Task: estimate the DFT-PBEsol result for a (1 0 0)-oriented tetragonal LaRhSn3 surface in #107 (4.7 Å film) (remark: doubtful).
Answer: DOS near E_F (about ±0.2 eV) 0.804 states/eV per atom

Q: What does DFT-PBEsol give for a (1 1 0)-oriented tetragonal ordered MgZr0.5Ti0.5 surface in #99 (6.3 Å film)?
A: The DOS near E_F (about ±0.2 eV) is 1.469 states/eV per atom.

Q: What does DFT-HSE06 give for tetragonal CaIr2Zn4 in #139?
A: The DOS near E_F (about ±0.2 eV) is 0.361 states/eV per atom.

Q: What does DFT-r2SCAN give for a (1 0 0)-oriented tetragonal MnScSi surface in #129 (7.5 Å film)?
A: The DOS near E_F (about ±0.2 eV) is 0.605 states/eV per atom, the DOS spin polarization near E_F is 17.02 % and the maximum site-projected spin moment is 3.364 Bohr magnetons.

Q: What does BEEF-vdW give for the (11-20) surface of Sc2PBi in R-3m (9.5 Å film)?
A: The DOS near E_F (about ±0.2 eV) is 0.555 states/eV per atom.

Q: What does HISS give for a (10-10)-oriented hexagonal OZr surface (12.1 Å film)?
A: The DOS near E_F (about ±0.2 eV) is 0.329 states/eV per atom.

Q: What does SCAN+rVV10 give for the (100) surface of CaIr2GaSi in P4/nmm (4.1 Å film) (remark: doubtful)?
A: The DOS near E_F (about ±0.2 eV) is 0.489 states/eV per atom.

Q: What does DFT-r2SCAN give for a (1 1 0)-oriented monoclinic In3Mg2Pd2 surface in #12 (7.8 Å film)?
A: The DOS near E_F (about ±0.2 eV) is 0.392 states/eV per atom.